DFT results

- Ge3Sn2SiN8 (Pm, #6), Bi at the Sn position (Bi_Sn) (site 1 of 2), substitution level 1/4: PBEsol (remark: doubtful: the moment doesn't fit the electron count, so bands are partly filled on this k-mesh) net spin moment of the cell 0.761 μB, largest spin moment on one atom 0.136 μB
- Bi2Sb2S3Te3, Pb at the Bi position (Pb_Bi) in a sheet, substitution level 1/4: r2SCAN (remark: doubtful) net spin moment of the cell 1 μB, largest spin moment on one atom 0.137 μB
- In6Ga2TeSe7, neutral missing In atom (V_In) (site 3 of 6) in a sheet, 32-atom simulation cell: AM05 (remark: doubtful) net spin moment of the cell 0.333 μB, largest spin moment on one atom 0.077 μB
- Mg2Cd3Se3Te2 (Cm, #8), neutral Cd-on-Te antisite (Cd_Te) (next to 1 Cd and 3 Mg), 30-atom simulation cell: r2SCAN (remark: doubtful: the moment doesn't fit the electron count, so bands are partly filled on this k-mesh) net spin moment of the cell 1.556 μB, largest spin moment on one atom 0.173 μB